DFT results

Calculations on substitutional gallium on the zirconium site in Hf2Zr2VS10 in C2/m (1/4 substitution) with PBEsol+DMFT yield a long-time d-shell moment in the paramagnet (maximum over sites) of 1.077 Bohr magnetons and a largest instantaneous d-shell magnetic moment of 1.909 Bohr magnetons. Calculations on rutile VO2 in P42/mnm with PBEsol+DMFT yield a long-time d-shell moment in the paramagnet (maximum over sites) of 0.650 Bohr magnetons and a largest instantaneous d-shell magnetic moment of 1.573 Bohr magnetons. Calculations on Al substituting for Ni (next to 1 Co, 1 Ge, 7 Ni and 4 Si) in CoNi7Si2Ge2 in Pm (1 in 14) with PBEsol+DMFT yield a long-time d-shell moment in the paramagnet (maximum over sites) of 0.164 Bohr magnetons and a largest instantaneous d-shell magnetic moment of 1.374 Bohr magnetons. Calculations on P substituting for N (site 2 of 8) in W2Mo5CrN8 in P3m1 (12.5% P) with PBEsol+DMFT yield a long-time d-shell moment in the paramagnet (maximum over sites) of 0.384 Bohr magnetons and a largest instantaneous d-shell magnetic moment of 1.948 Bohr magnetons.